Simulation summary

Task: estimate the r2SCAN+rVV10 result for an iron dopant on a gallium site in zincblende GaSb.
Answer: Bader charge of the Fe atom in charge state -1 0.47 e

Task: estimate the DD-PBE0 on HSE06 geometries result for a boron interstitial in 4H-CSi (4H polytype, charge 0, spin 1/2, about Cs symmetry, nucleus: C with 4 Si at 1.84 to 1.91 Å, 2.63 Å from the atom with the most spin, mean of 2 alike) (remark: this charge is never the stable one).
Answer: A_iso(¹³C) 19.6 MHz, axial component b of the carbon-13 hyperfine tensor (A∥ = a + 2b) 2.77 MHz and Voronoi spin population of the atom 0.028 electrons

Task: estimate the transition-state theory on HSE06-D3(BJ)//r2SCAN+rVV10 result for trichloro(cyclopentadienyl)hafnium adsorbed on a full inhibitor layer of acetylacetone (enol) (bound by Hacac + NH2* → C5H7O2* + NH3; 3.4 per nm²) on non-crystalline Si3N4 with 4.3 surface NH2 and 4.3 surface NH per square nanometer (1.16 nm² cell, gas at 10 Pa) (remark: not checked against measurements; one patch of a glass that a learned potential made; the slab has a lower form; with estimated vibrations).
Answer: log10 θ_mol,eq (fractional, non-reactive) at 250 °C -5.6

Task: estimate the RPBE//rev-vdW-DF2 result for the reaction Co(CO)2* → Co(CO)* + CO* on Co/Si-terminated CoSi(100) precovered with 8.5 SiCl per nm² (1.17 nm² cell) (remark: the layer rearranges into a higher form than its reference, and a lower one may exist; the search may have missed a lower arrangement of the layer; only an estimate, as no saddle converged; the clean surface's value is doubtful).
Answer: change in transition-state energy from the clean surface, with both energies relative to the gas 1.84 eV

Task: estimate the TASK result for interstitial H near the interface of Si4O5N2 on Si(001) (1.9 Å into the amorphous Si4O5N2 from interface 2, bonded to 1 N at charge +1, bonded to 1 Si at charge -1) (remark: one site in one model; its depth differs with its charge; the same calculation in HSE06 missed its lab check).
Answer: (+1/-1) charge transition level above the Si VBM 0.75 eV

Task: estimate the r2SCAN + a Boltzmann size-effect model result for body-centered cubic W ((111) top surface, current in that plane and perpendicular to [10-1], single crystal with fully diffuse surfaces).
Answer: 295 K resistivity of a 5 nm-thick film 14.0 micro-ohm cm, 295 K resistivity of a 10 nm-thick film 9.50 micro-ohm cm and 295 K resistivity of a 20 nm-thick film 7.12 micro-ohm cm

Task: estimate the ωB97M-V//r2SCAN+rVV10 result for the reaction O-H* + (O)2GaEt* → (O)3Ga* + C2H6 (later ligand exchange; following O-H* + GaEt3 → O-GaEt2* + C2H6 and then O-H* + O-GaEt2* → (O)2GaEt* + C2H6; the grafted Ga is bonded to two O and two OH of the surface) on hydroxylated β-Ga2O3(010) with 5.8 terminal and 5.8 bridging OH/nm² (1.37 nm² cell) (remark: r2SCAN+rVV10 missed its lab check on barriers).
Answer: activation barrier 1.71 eV and reverse reaction barrier relative to the adsorbed product state 1.43 eV

Task: estimate the PBE0-D3(BJ) result for gaseous TaF4(NiPr2).
Answer: shortest center-to-ligand Ta-F distance 1.874 Å, longest Ta-F bond length, centre to ligand 1.885 Å, Ta-N bond length (central atom to ligand) 1.914 Å, IAO partial charge of the central Ta atom 2.06 e and q_Bader(Ta), central atom 3.09 e

Q: What does DFT (r2SCAN) give for fcc Cu(111) with 5.6 N atoms per nm², deposited at random and annealed (mean of 2 samples, 89 Å² surface cell) (remark: not checked against measurements; some of the deposited atoms didn't stay)?
A: The k∥-conserving fraction of electron reflection is 0.26 and the interband reflection probability of electrons is 0.00.

Q: What does HSE06 on r2SCAN geometries give for an O atom (bonded to 1 In, 2 Ga and 1 Zn; 2.97 Å from the defect) at an O vacancy holding one H (charge -1; as H on metal; the missing O was bonded to 1 In, 1 Ga and 2 Zn; nearest metals In at 1.4 Å, In at 2.1 Å, In at 2.1 Å, Zn at 3.0 Å and Ga at 3.4 Å) in amorphous phase of In-Ga-Zn-O with 4:2:3 cation stoichiometry (remark: such values missed their lab check; a learned potential made the glass; metals trap two of the electrons, and in HSE06 such forms are almost never as stable as charge +1)?
A: The ¹⁷O quadrupolar coupling constant C_Q is 2.89 MHz.

Q: What does scalar-relativistic r2SCAN give for an isolated pair of neutral Na and Te atoms (lowest electronic state found, the interaction energy over the bare nuclei's repulsion) (remark: not checked against measurements; the basis may hold a barely bound electron too tightly)?
A: The screening function at r = 0.2 Å is 0.248 and the screening function at r = 0.4 Å is 0.101.

Task: estimate the transition-state theory on rev-vdW-DF2//r2SCAN+rVV10 result for the reaction HfCl4 → HfCl4* (between the inhibitors) at a full inhibitor layer of (dimethylamino)trimethylsilane (bound by SiMe3(NMe2) → SiC5H14N* + ½ H2; 2.0 per nm²) on bare (0001) face of cobalt (1.47 nm² cell, gas at 10 Pa) (remark: not checked against measurements; from a constrained structure, not a true saddle; the inhibitors move aside, over an unknown barrier; the top may be a constrained point on the way into the layer; with estimated vibrations).
Answer: decadic logarithm of the rate coefficient in s⁻¹ for reaction out of the adsorbed state at 250 °C 11.0

Q: What does DFT (LDA) give for polar orthorhombic (Pca21) HfO2 with La on 6.25% of the cation sites and W on 3.12% of the cation sites (stress-free, one quasi-random Hf29La2WO64 cell, uniform polarization reversal through the tetragonal structure) (remark: not checked against measurements)?
A: The ferroelectric switching barrier is 50.0 meV per formula unit, the ΔE between final and initial polarization states, E_final − E_initial, with dopants kept on their original sites is -9.9 meV per formula unit and the ½ΔP on switching, c-axis component is 54.3 μC/cm².

Q: What does HSE06 on r2SCAN geometries give for a Zn atom (bonded to 4 O; 3.65 Å from the defect) at an O vacancy (charge 0; the missing O was bonded to 1 Ga and 2 Zn; nearest metals Zn at 1.6 Å, Ga at 1.7 Å, Zn at 1.8 Å, Zn at 2.7 Å and Zn at 3.3 Å) in amorphous-phase InGaZnO4 (remark: such values missed their lab check; a learned potential made the glass)?
A: The ⁶⁷Zn quadrupole coupling constant (C_Q) is -21.8 MHz.

Q: What does DFT-PBEsol give for polar orthorhombic (Pca21) ZrO2 with Y on 6.25% of the cation sites and compensating vacancies on 1.56% of the O sites, with the dopants filling adjacent cation planes in turn, normal to the polar phase's b axis (stress-free, Zr30Y2O63 cell, single domain, axis 1 the long one and 3 along the polarization as counted from fluorite) (remark: not checked against measurements)?
A: The d33 is -2.9 pm/V, the d31 is -1.4 pm/V, the d32 is -3.6 pm/V, the d15 is -2.9 pm/V, the d24 is 9.9 pm/V and the thin-film piezoelectric coefficient d33,f along c, substrate-clamped is -4.51 pm/V.

Task: estimate the PBEsol ΔSCF on r2SCAN+rVV10 geometries result for an O atom (in CO; bonded to C; one of 2 alike) of the adsorbed product of the step W(CO)5* → W(CO)4* + CO* (earlier: W(CO)6 dissociates at its bond to CO) on adsorbate-free Ru (0001) facet (coverage 0.99 per nm²) (remark: its lab check passed, but had no case like this; the product may have lower forms).
Answer: oxygen 1s electron binding energy below the Fermi level after calibration against a single experimental peak 531.75 eV

Task: estimate the DFT-PBEsol result for grain-boundary W in bcc Mo, S3 (111)[1-10] symmetric tilt boundary (one solute atom per 0.69 nm²) (remark: the same calculation in r2SCAN missed its lab check).
Answer: min E_seg vs. substitutional solute in bulk Mo (E_seg < 0: segregation favored) 0.00 eV

Q: What does rev-vdW-DF2 give for the reaction (CH3)3CN* → CH3C(CH2)(CH3)N* + H* on Si-terminated tetragonal MoSi2(112) (remark: this method missed its lab check)?
A: The activation energy from the adsorbed reactant is 1.81 eV.

Q: What does RPBE give for beta-LiAl (space group Fd-3m)?
A: The a is 6.414 Å.
In the lab, it shows a = 6.33 Å (NaTl type, measured at 300 K, corrected to 10 K for thermal expansion).

Q: What does ωB97M-V//r2SCAN+rVV10 give for the reaction Al* + 3 F* + 2 Hacac(g) → Al vacancy + AlF(acac)2(g) + 2 HF(g) at a top Al atom (originally bonded to 2 O and 2 F) on F-covered amorphous Al2O3 (7.2 F atoms/nm²) (1.11 nm² cell) (remark: r2SCAN+rVV10 missed its lab check on which materials etch; one patch of a glass that a learned potential made; the surface is metastable, as it has a lower form)?
A: The ΔE_overall per atom removed is 1.98 eV.

Q: What does r2SCAN+rVV10 give for the reaction SiH4(g) + NH2* → NH(SiH3)* + H2(g) (exchange with a surface group; the two bonds swap partners) at a surface Ga atom on (0001) surface of GaN, hydrogen-terminated away from the reaction site (H on three top atoms in four, a neighbouring Ga bears H, 1.05 nm² cell) (remark: not checked against measurements; the surface rearranged as it relaxed)?
A: The ΔE_ads before reaction (negative if bound) is -0.59 eV, the ΔE_rxn from the separated reactants to the separated products is -0.59 eV, the product-complex energy relative to the separated reactants (products adsorbed, not yet desorbed) is -0.83 eV and the desorption energy E_des (gaseous product) is 0.24 eV.

Q: What does PBE0-D3(BJ) give for gaseous [Ga(NHMe)3]2?
A: The shortest center-to-ligand Ga-N distance is 1.842 Å, the longest Ga-N bond length, centre to ligand is 2.021 Å, the IAO partial charge of the central Ga atom is 0.97 e, the q_Bader(Ga), central atom is 1.72 e and the central atom–central atom distance is 2.910 Å.

Q: What does DD-PBE0 give for F interstitial in amorphous In-Ga-Zn-O (In:Ga:Zn = 1:4:1) (mean over sites, Fermi level at the conduction band minimum, against ½F2) (remark: a learned potential made the glass; not checked against measurements)?
A: The defect formation energy E^f[X^q] for q = -1 is -3.94 eV.

Q: What does PBEsol + Boltzmann transport give for Zr2Si (space group I4/mcm) (remark: the same calculation in r2SCAN missed its lab check)?
A: The ρa(373 K), phonon-limited is 37.9 micro-ohm cm, the c-axis phonon-limited resistivity at 373 K is 15.2 micro-ohm cm and the direction-averaged phonon-limited resistivity at 373 K is 25.3 micro-ohm cm.